Computed values

We ran r²SCAN on Li2AlGe in F-43m and found that its theoretical density is 2.94 g/cc, its energy above the convex hull of competing phases is 226 meV atom⁻¹, its cohesive energy is 2.78 eV atom⁻¹ and its total DOS at the Fermi energy is 0.58 per eV per atom.
We ran r2SCAN+rVV10 on RbNaHF in P4/nmm and found that its theoretical density is 2.84 g/cc, its energy above the convex hull of competing phases is 42 meV atom⁻¹ and its cohesive energy is 2.88 eV atom⁻¹.
We ran r²SCAN on Al₃WB₈ in Fmmm, No. 69 and found that its theoretical density is 5.72 g/cc and its total DOS at the Fermi energy is 0.229 per eV per atom.
When WTa₆Ti in R3m, No. 160 is calculated with r2SCAN+rVV10, the theoretical density is 15.71 g/cc, the cohesive energy is 7.91 eV atom⁻¹ and the total DOS at the Fermi energy is 1.158 per eV per atom.
We ran r²SCAN on Li2TmZn4 in P63/mmc and found that its theoretical density is 6.30 g/cc, its energy above the convex hull of competing phases is 44 meV atom⁻¹ and its total DOS at the Fermi energy is 0.42 per eV per atom.
We ran r²SCAN on CoSr₂SeO₆ in Fm3̄m, No. 225 and found that its theoretical density is 5.87 g/cc, its energy above the convex hull of competing phases is 146 meV atom⁻¹ and its cohesive energy is 4.69 eV atom⁻¹.
We ran rev-vdW-DF2 on RbGeCl₃ in P2₁/m, No. 11 and found that its theoretical density is 2.89 g/cc and its energy above the convex hull of competing phases is -68 meV atom⁻¹.
We ran r²SCAN on BiNa₂SbO₆ in R3, No. 146 and found that its theoretical density is 5.76 g/cc, its energy above the convex hull of competing phases is 3 meV atom⁻¹ and its cohesive energy is 3.93 eV atom⁻¹.
When Cd₅Rb₄O₇ in C2/c, No. 15 is calculated with r²SCAN, the theoretical density is 5.55 g/cc, the energy above the convex hull of competing phases is 7 meV atom⁻¹ and the cohesive energy is 3.01 eV atom⁻¹.
When Na5CaGeSb in P-6m2 is calculated with r²SCAN, the theoretical density is 2.55 g/cc, the energy above the convex hull of competing phases is 52 meV atom⁻¹ and the cohesive energy is 2.16 eV atom⁻¹.
When CrCdO₄ in I4₁/amd, No. 141 is calculated with r²SCAN, the theoretical density is 4.88 g/cc, the energy above the convex hull of competing phases is 40 meV atom⁻¹ and the cohesive energy is 4.33 eV atom⁻¹. Experimentally, CrCdO4 (orthorhombic, Cmcm) has a density of 4.5 g/cm³ (298 K).
When SiNH₂F₃ in C222₁, No. 20 is calculated with r2SCAN+rVV10, the theoretical density is 3.00 g/cc, the energy above the convex hull of competing phases is 41 meV atom⁻¹ and the cohesive energy is 4.54 eV atom⁻¹.
When HfN in P6₃/mmc, No. 194 is calculated with r²SCAN, the theoretical density is 13.32 g/cc and the total DOS at the Fermi energy is 0.298 per eV per atom. Experiment gives HfN (Fm-3m) a density of 13.8 g/cm³.
We ran r²SCAN on AuAgRa in P6₃/mmc, No. 194 and found that its theoretical density is 9.59 g/cc, its energy above the convex hull of competing phases is -4 meV atom⁻¹, its cohesive energy is 3.10 eV atom⁻¹ and its total DOS at the Fermi energy is 0.32 per eV per atom.
When Cs2NiO2 in I4/mmm is calculated with r2SCAN+rVV10, the theoretical density is 4.65 g/cc, the energy above the convex hull of competing phases is -30 meV atom⁻¹ and the cohesive energy is 3.78 eV atom⁻¹.
We ran r²SCAN on Au5Sn in R32 and found that its theoretical density is 16.60 g/cc, its energy above the convex hull of competing phases is 35 meV atom⁻¹, its cohesive energy is 3.40 eV atom⁻¹ and its total DOS at the Fermi energy is 0.28 per eV per atom. In the lab, Au5Sn (R32) shows a density of 17.08 g/cm³ (ζ', hcp).